1. bare α-Al2O3(0001), reaction Al(Me2amd)2* + H(Me2amd)(g) → Al(Me2amd)3* + H* (on O) (Me2amd = N,N'-dimethylacetamidinate) at a top Al atom (originally bonded to 3 O), 1.37 nm² cell: HSE06-D3(BJ)//r²SCAN+rVV10 (remark: not checked against measurements; a state may be metastable) reaction energy of the ligand's uptake 0.07 eV
2. F-covered monoclinic HfO2(-111), 18.3 F atoms/nm², reaction HfH* + F* + H2(g) → HfH2* + HF(g) at a top Hf atom (originally bonded to already come out onto the surface, 6.3 Å from its site, and has 6 F), with surface reconstruction, 1.31 nm² surface cell: RPBE//r²SCAN+rVV10 (remark: not checked against measurements; the surface has many rebuilt forms, and lower ones may exist; the surface is metastable, as it has a lower form) reaction energy of the ligand's uptake 1.56 eV
3. F-terminated wurtzite ZnO(10-10) with 11.9 F/nm², reaction Zn* + NH3(g) → Zn(NH3)* at a top Zn atom (originally bonded to 4 F and 1 O), 1.34 nm^2 surface supercell: RPBE//r²SCAN+rVV10 (remark: not checked against measurements; the surface is metastable, as it has a lower form) reaction energy of the ligand's uptake -0.42 eV
4. (010) YF3, reaction YCl2* + F* + HCl(g) → YCl3* + HF(g) at a top Y atom (originally bonded to 8 F), 1.66 nm^2 surface supercell: HSE06-D3(BJ)//r²SCAN+rVV10 (remark: not checked against measurements) reaction energy of the ligand's uptake 0.03 eV
5. F-covered monoclinic HfO2(-111), 18.3 F atoms/nm², reaction Hf* + F* + H(Me2amd)(g) → Hf(Me2amd)* + HF(g) (Me2amd = N,N'-dimethylacetamidinate) at a top Hf atom (originally bonded to already come out onto the surface, 6.3 Å from its site, and has 6 F), with surface reconstruction, 1.31 nm² surface cell: HSE06-D3(BJ)//r²SCAN+rVV10 (remark: not checked against measurements; the surface has many rebuilt forms, and lower ones may exist; the surface is metastable, as it has a lower form) reaction energy of the ligand's uptake -0.14 eV
6. (100) HfF4, reaction Hf* + CH3CN(g) → Hf(CH3CN)* at a top Hf atom (originally bonded to 6 F), 1.52 nm^2 surface supercell: RPBE//r²SCAN+rVV10 (remark: not checked against measurements) reaction energy of the ligand's uptake -0.69 eV
7. (101) surface of α-cristobalite SiO2 with 4.9 F/nm², reaction Si* + F* + Htfac(g) → Si(tfac)* + HF(g) (tfac = trifluoroacetylacetonate) at a top Si atom (originally bonded to 3 O and 1 F), 1.63 nm^2 surface supercell: r²SCAN+rVV10 (remark: not checked against measurements) reaction energy of the ligand's uptake 0.64 eV
8. fivefold site on the (100) surface of ScF3, reaction Sc(HCOO)* + F* + HCOOH(g) → Sc(HCOO)2* + HF(g) at a top Sc atom (originally bonded to 5 F), 1.62 nm^2 surface supercell: rev-vdW-DF2//r²SCAN+rVV10 (remark: not checked against measurements; a state may be metastable) reaction energy of the ligand's uptake 0.01 eV
9. Rh(111) carrying one adatom, reaction Rh(HCOO)2* + HCOOH(g) → Rh(HCOO)3* + 0.5 H2(g) at the added Rh atom (originally bonded to 3 Rh), 1.55 nm^2 surface supercell: rev-vdW-DF2//r²SCAN+rVV10 (remark: not checked against measurements; a state may be metastable; its electronic state is in doubt; r2SCAN+rVV10's magnetism here may be an artefact) reaction energy of the ligand's uptake -0.50 eV
10. fivefold site on the (01-12) surface of GaF3, reaction Ga(HCOO)2* + F* + HCOOH(g) → Ga(HCOO)3* + HF(g) at a top Ga atom (originally bonded to 5 F), 2.01 nm^2 surface supercell: HSE06-D3(BJ)//r²SCAN+rVV10 (remark: not checked against measurements; a state may be metastable) reaction energy of the ligand's uptake 0.46 eV
11. (100) LiF, reaction Li(CO)* + CO(g) → Li(CO)2* at a top Li atom (originally bonded to 5 F), 1.18 nm^2 surface supercell: RPBE//r²SCAN+rVV10 (remark: not checked against measurements; a state may be metastable) reaction energy of the ligand's uptake 1.58 eV
12. bare bixbyite In2O3(111), reaction InCl3(NMe3)* + NMe3(g) → InCl3(NMe3)2* at a top In atom (originally bonded to 5 O), 1.78 nm² cell: rev-vdW-DF2//r²SCAN+rVV10 (remark: not checked against measurements; a state may be metastable) reaction energy of the ligand's uptake 0.02 eV
13. clean β-Ga2O3(010), reaction GaCl3* + PMe3(g) → GaCl3(PMe3)* at a top Ga atom (originally bonded to 3 O), 1.37 nm^2 surface supercell: rev-vdW-DF2//r²SCAN+rVV10 (remark: not checked against measurements; a state may be metastable; the surface is metastable, as it has a lower form) reaction energy of the ligand's uptake -1.02 eV
14. fluorinated rutile SnO2(110), with 9.3 F per nm², reaction Sn(CH3)3* + F* + Al(CH3)3(g) → Sn(CH3)4* + AlF(CH3)2(g) at a top Sn atom (originally bonded to 5 O and 1 F), 1.29 nm² cell: rev-vdW-DF2//r²SCAN+rVV10 (remark: not checked against measurements; a state may be metastable; sensitive to the slab's thickness; the last uptake includes an O atom's return to its site) reaction energy of the ligand's uptake 0.34 eV
15. alpha-AlF3 (01-12), 5-fold coordinated site, reaction Al* + PMe3(g) → Al(PMe3)* at a top Al atom (originally bonded to 5 F), 1.92 nm^2 surface supercell: rev-vdW-DF2//r²SCAN+rVV10 (remark: not checked against measurements) reaction energy of the ligand's uptake -1.91 eV
16. (110) ZnF2, reaction Zn* + F* + H2(g) → ZnH* + HF(g) at a top Zn atom (originally bonded to 5 F), 1.65 nm^2 surface supercell: r²SCAN+rVV10 (remark: not checked against measurements; a state may be metastable) reaction energy of the ligand's uptake 1.38 eV